First-principles data

When Pb₂CdSnSe₄ [P2/m] is calculated with PBEsol, the bulk modulus B is 57 GPa.

When Ge8SnSi [Cm] is calculated with PET-OMAD-S (machine-learned potential), the bulk modulus B is 62 GPa.

We ran MACE-MPA-0 (machine-learned potential) on TiWP2 [P-3m1] and found that its bulk modulus B is 256 GPa.

When TaCo₂B₂ [I4/mmm] is calculated with HSE03, the bulk modulus B is 321 GPa.

When ordered W₀.₅Mo₀.₅Pt [P4/mmm] is calculated with HSE06, the bulk modulus B is 317 GPa.

We ran PET-OMat-S (machine-learned potential) on BeHg₂Zn₂Te₅ [R3m] and found that its bulk modulus B is 40 GPa.

We ran PET-OMat-S (machine-learned potential) on AgCuHgSiSe₄ [I-4] and found that its bulk modulus B is 52 GPa.

When SnSi2Ge2 [Cm] is calculated with PET-OMAD-S (machine-learned potential), the bulk modulus B is 65 GPa.

We ran PBEsol on LuHfTaO₆ [P4₂nm] and found that its bulk modulus B is 208 GPa.

When Cs₃KBeBi₂ [R3m] is calculated with PET-OMat-S (machine-learned potential), the bulk modulus B is 9 GPa.

We ran PBEsol on Mn₃Co₄Ge₂ [P-3m1] and found that its bulk modulus B is 206 GPa.

When ordered Na₀.₅Rb₀.₅BiS₂ [C2] is calculated with PBEsol, the bulk modulus B is 20 GPa.

We ran MACE-MPA-0 (machine-learned potential) on ordered Sr₂Sb₀.₅As₀.₅ [Cmcm] and found that its bulk modulus B is 27 GPa.

When Sr₃Ga₂O₆ [I4/mmm] is calculated with SevenNet-0 (machine-learned potential), the bulk modulus B is 113 GPa.

When Mn₃FeAu₂C₂ [Pm] is calculated with PET-OMat-S (machine-learned potential), the bulk modulus B is 164 GPa.

We ran PET-OMAD-S+D3(BJ) (machine-learned potential) on ordered K₀.₅Li₀.₅BeSb [P-3m1] and found that its bulk modulus B is 45 GPa.

When MgCdHgSe₃ [Cm] is calculated with PET-MAD-S 1.6+D3(BJ) (machine-learned potential), the bulk modulus B is 49 GPa.

We ran r2SCAN on Y₂TiAl₉ [P-3m1] and found that its bulk modulus B is 89 GPa.

We ran PBEsol on AgZr₆Al [P4/mmm] and found that its bulk modulus B is 107 GPa.

We ran MACE-MPA-0 (machine-learned potential) on CdYAl [P6₃/mmc] and found that its bulk modulus B is 56 GPa.

When Rb2Li2CaZnSe4 [C222] is calculated with MACE-MPA-0+D3(BJ) (machine-learned potential), the bulk modulus B is 23 GPa.

When ordered AlSb₀.₂₅As₀.₇₅ [P2₁] is calculated with PBEsol, the bulk modulus B is 65 GPa.

When ScHfZnGa [P4mm] is calculated with PET-OMat-S (machine-learned potential), the bulk modulus B is 92 GPa.

When BaAgZnGa₂ [I-4m2] is calculated with HSE06, the bulk modulus B is 50 GPa.

We ran HSE06 on Sr₂NiCuAs₂ [P-6m2] and found that its bulk modulus B is 66 GPa.

We ran MACE-MPA-0 (machine-learned potential) on Rh₂CuAl [P4/mmm] and found that its bulk modulus B is 189 GPa.

We ran MACE-MPA-0 (machine-learned potential) on AlPOTe₂Se [P1] and found that its bulk modulus B is 21 GPa.

When Fe₂PtPd [Cmmm] is calculated with PBEsol, the bulk modulus B is 215 GPa.

We ran PBEsol on ordered Mg₀.₂Hg₀.₈S₀.₈Se₀.₂ [R3m] and found that its bulk modulus B is 57 GPa.

We ran PET-MAD-S 1.6 (machine-learned potential) on ZrZnCuIn [F-43m] and found that its bulk modulus B is 98 GPa.

When Mg₂Rh [I4/mcm] is calculated with SevenNet-l3i5 (machine-learned potential), the bulk modulus B is 70 GPa.

We ran PBEsol on ordered Mg₁.₅Cd₀.₅Cu [P4/mmm] and found that its bulk modulus B is 65 GPa.